Within HSE06-D3(BJ)//r²SCAN+rVV10, the reaction SnH3* + H* → SnH2* + H2(g) (elimination from an adsorbed fragment; the group's H leaves with the other site's H) at two bonded surface atoms (Ge-SnH3 and Ge-H) on otherwise passivated Si(110):H surface (1.25 nm² supercell) (remark: not checked against measurements; the path's product lies well above the lowest) is found to have a reaction energy to the separated products of 1.48 eV, a surface reaction energy before desorption of the gaseous product of 1.36 eV and an energy cost of releasing the product molecule from the surface into the gas phase of 0.12 eV. Within r²SCAN+rVV10, HfO2:Lu (Pca2₁, 6.25% cation-site substitution, 1.56% of O sites vacant for charge balance) ((111) epitaxial film, -2% biaxial strain, alloy modeled by one Hf30Lu2O63 SQS, polarization reversal of 32 formula units along the lowest path found without constraints) is found to have an average volume per cation in the transition-state structure of 33.16 Å³ and a calculated band gap (at the transition state) of 4.3 eV. Within r²SCAN+rVV10 on rescaled r²SCAN geometries, Ar trapped at a vacancy in W (Im-3m) (Ar next to 14 W, including the vacancy's formation, Ar taken from Ar gas) (remark: not checked against measurements) is found to have a dissolution energy neglecting zero-point vibrations of 9.91 eV and an energy of solution corrected for zero-point vibrations using r2SCAN frequencies of 9.94 eV. Randomly placed Cu atoms on Zr sites in ZrN (#225) (concentration 24% on the zirconium sublattice, 12.0 per 100 sites overall) was studied in r²SCAN on PBEsol geometries (remark: the lattice partly rebuilt itself on relaxing; not fully relaxed), where its approximate relative contribution of zirconium to the PDOS at E_F equals 71 %, its approximate relative contribution of nitrogen to the PDOS at E_F equals 19 % and its approximate relative contribution of copper to the PDOS at E_F equals 10 %. Within RPBE//r²SCAN+rVV10, the reaction NiCl2(py)* → NiCl2(py)(g) (py = pyridine) at the added Ni atom (originally bonded to 3 Ni) on Ni(111) with an adatom (1.30 nm² surface cell) (remark: not checked against measurements; a state may be metastable) is found to have a ΔE_des of the etch product of 0.80 eV. The reaction O-H* + Sb(NMe2)3 → O-Sb(NMe2)2* + HNMe2 (first ligand exchange) on hydroxylated monoclinic-phase HfO2 (-111), OH site density 2.3 per nm² terminal plus 2.3 per nm² bridging (1.31 nm² surface cell) was studied in r²SCAN+rVV10, where its ZPE shift of the forward reaction barrier, from the adsorbed state equals -0.08 eV, its ZPE correction to the transition state energy, referenced to the separated reactants equals -0.07 eV, its zero-point energy correction to the adsorption energy before reaction equals 0.01 eV and its difference in zero-point energy between the separated products and the separated reactants (products minus reactants) equals 0.00 eV. the gas-phase abstraction MoH2(EtCp)2 + OH → MoH(EtCp)2 + H2O was studied in ωB97X-D3(BJ), where its first product's Hirshfeld charge on molybdenum equals 0.36 e, its new O–H bond length in the second product equals 0.96 Å, its Mayer bond order between the newly bonded O and H atoms in the second product equals 1.00 and its Hirshfeld charge of the oxygen atom in the second product equals -0.33 e. Within HSE06 on r²SCAN+rVV10 geometries, the monoclinic P21/c phase of ZrO2 with 3.12 cat.% Mg, a compensating O-vacancy site fraction of 1.56% and an uncompensated one of 1.56% (zero external stress, random alloy modelled by one Zr31MgO62 SQS) (remark: not checked against measurements) is found to have an energy relative to the polar o-phase (Pca2_1) of -55.5 meV per formula unit. Within DFT (r2SCAN), an O atom (bonded to 1 In and 3 Zn; 3.19 Å from the defect) at interstitial H (charge -1; as a hydroxyl; nearest metals Zn at 2.4 Å, Zn at 2.5 Å, In at 2.9 Å, Zn at 3.0 Å and In at 3.1 Å) in a-InZnO (In:Zn = 1:2) (remark: such values missed their lab check; a learned potential made the glass; it may ionize in a larger cell; metals trap two of the electrons, and in HSE06 such forms are almost never as stable as charge +1; includes a lasting rearrangement of the glass) is found to have a ¹⁷O C_Q of -2.64 MHz and a η_Q of 0.56. the gas-phase Ir(C2H4)(acac) + CH3CH2I oxidative addition yielding Ir(C2H4)(C2H5)(acac)I (acac: acetylacetonate) was studied in PW6B95-D3(BJ)//ωB97X-D3(BJ) (remark: the same calculation in ωB97M-V missed its lab check on transition metals' reaction enthalpies), where its ΔH of reaction at 298 K equals -216.0 kJ mol⁻¹. Si3Ge (P-4m2) with N on 1.56% of the Ge sites (1.9×10²⁰ cm⁻³) (ordered alloy, periodic array of neutral dopants, at the undoped r2SCAN lattice, site symmetry m, no spin-orbit coupling) was studied in LAK on r²SCAN geometries (remark: not checked against measurements; another form is close in energy, and other methods may prefer it), where its E_c(0.33 of Γ→Z) − E_CBM in the undoped host equals 0.156 eV. Au at the In position in bixbyite In2O3 (In site surrounded by 6 O atoms averaging 2.18 Å away, m_tot(q = +2) = 0 μB, m_tot(q = +1) = 1 μB) was studied in DD-r²SCAN + one-dimensional multiphonon theory with HSE06 coupling (remark: one charge is never the lowest (negative U); the carrier changes its orbital on the way; the host also self-traps holes; other routes probably dominate; the repulsion is overstated; such values missed their lab check badly, and real capture can be far faster), where its direct multiphonon hole capture cross-section at room temperature, charge state +1 equals 5.8e-22 cm². Within HSE06 ΔSCF on r²SCAN+rVV10 geometries, a Si atom (in Cl3Si; bonded to 3 Cl, and to Ge of the surface) of the adsorbed product of the step SiCl3* → SiCl2* + Cl* (earlier: Si2Cl6 dissociates at its bond to SiCl3; SiCl3 = trichlorosilyl) on Ge(100)-p(2×2) (clean, buckled dimers) (at a coverage of 0.78/nm²) (remark: its lab check passed, but had no case like this; the product may have lower forms) is found to have a Si 2p3/2 binding energy (referenced to the vacuum level of the adsorbate-free surface, calibrated to one measured line) of 107.09 eV. Within r²SCAN+rVV10 with HSE06 band edges, Pd on As's site in monoclinic As2Se3 (P21/c) (on the 4e site with 3 Se neighbours at a mean 2.42 Å) is found to have a zero-phonon line (ZPL) for hole capture at q = -1 of 1.06 eV, a relaxation energy for hole capture in charge state -1 of 0.38 eV, an average phonon energy for hole capture in charge state -1 of 15 meV, a lower limit of the Huang-Rhys parameter for hole capture at q = -1 of 25.8, a classical hole capture barrier from the configuration coordinate diagram (initial charge -1) of 0.30 eV and a 300 K emission peak width (FWHM) for capture of a VBM hole by the -1 charge state of 0.34 eV. The complex formed by Cd at the Ga position and Cd at the Ga position in alpha-GaN (spin magnetic moments of 2 and 1 μB in charge states 0 and -1, respectively) was studied in DD-r²SCAN, where its ΔQ in the one-dimensional configuration coordinate diagram (0/-1) equals 1.34 amu^½ Å and its ΔR_max between charge states 0 and -1 equals 0.07 Å. The complex formed by Cl at the O position and Cl at the O position in sapphire (Al2O3) (charge +1, spin 1/2, about C1 symmetry, nucleus: Cl with 3 Al at 2.13 to 2.28 Å, part of the defect, 2.86 Å from the atom with the most spin) was studied in hybrid DFT (HSE06) (remark: this charge is never the stable one), where its ³⁵Cl quadrupole coupling constant equals -17.6 MHz, its quadrupolar asymmetry parameter η_Q equals 0.75 and its site spin magnetisation (Voronoi-cell integration) equals 0.000 electrons.